{"formula": "HfSnS2", "sg": "#166", "xc": "SOGGA", "formation energy [eV/atom]": -1.1}
{"formula": "Mg6AuGa", "sg": "#139", "xc": "r²SCAN", "formation energy [eV/atom]": -0.2}
{"formula": "Y3AlAs4", "sg": "R3m", "xc": "LAK", "remark": "doubtful: it includes the strain energy of another functional's geometry", "formation energy [eV/atom]": -1.0}
{"formula": "AlSiTe3", "sg": "#12", "xc": "r²SCAN", "remark": "doubtful: it includes the strain energy of another functional's geometry", "formation energy [eV/atom]": -0.3}
{"formula": "NbSiC2", "sg": "#160", "xc": "PBEsol", "formation energy [eV/atom]": 0.1}
{"formula": "BaSr2Ca3Mg6", "sg": "C2/m", "xc": "r²SCAN", "formation energy [eV/atom]": 0.0}
{"formula": "ZrPtGe", "sg": "#216", "xc": "MACE-MPA-0 (machine-learned potential)", "formation energy [eV/atom]": -1.0}
{"formula": "Ca2YAgSe4", "sg": "#10", "xc": "r²SCAN", "formation energy [eV/atom]": -1.8}
{"formula": "Hf3SiO8", "sg": "#121", "xc": "RPA@r²SCAN", "formation energy [eV/atom]": -3.6}
{"formula": "Au7Zn", "sg": "Fm-3m", "xc": "HSE06", "remark": "doubtful: it includes the strain energy of another functional's geometry", "formation energy [eV/atom]": -0.1}
{"formula": "InGaAs2", "sg": "#8", "xc": "SCAN+rVV10", "formation energy [eV/atom]": -0.3}
{"formula": "Sc2Ge2Se7", "sg": "C2/m", "xc": "MACE-MPA-0 (machine-learned potential)", "formation energy [eV/atom]": -0.7}
{"formula": "Ga2Al3Bi5", "sg": "#119", "xc": "PET-OMat-S+D3(BJ) (machine-learned potential)", "formation energy [eV/atom]": 0.2}
{"formula": "Ag2ZnGeS4", "sg": "#121", "xc": "PBEsol", "formation energy [eV/atom]": -0.4, "experiment": "Ag2ZnGeS4 (phase not stated): formation enthalpy = -449.2 kJ/mol (298 K)"}
{"formula": "CaZn3Se4", "sg": "#215", "xc": "r²SCAN", "formation energy [eV/atom]": -1.1}
{"formula": "TaSn3S5Te3", "sg": "#6", "xc": "SOGGA", "remark": "doubtful: it includes the strain energy of another functional's geometry", "formation energy [eV/atom]": -0.4}
{"formula": "CsAg2Cl2I", "sg": "#11", "xc": "PBEsol", "formation energy [eV/atom]": -1.0}
{"formula": "Li2HfCl6", "sg": "#148", "xc": "rev-vdW-DF2", "formation energy [eV/atom]": -2.1}
{"formula": "beta1-Mg3Nd", "xc": "PBEsol", "formation energy [eV/atom]": -0.1}
{"formula": "Mg3Ti2Ru", "sg": "#123", "xc": "PBEsol", "formation energy [eV/atom]": -0.1}
{"formula": "CaPdO3", "sg": "P6322", "xc": "PBEsol", "formation energy [eV/atom]": -1.6}
{"formula": "WMoRuCo", "sg": "#25", "xc": "MACE-MPA-0 (machine-learned potential)", "formation energy [eV/atom]": 0.1}
{"formula": "Ti3TaN", "sg": "Pm-3m", "xc": "RPA@r²SCAN", "formation energy [eV/atom]": -0.7}
{"formula": "Cu3Ag3Al2", "sg": "#189", "xc": "PBEsol", "formation energy [eV/atom]": -0.1}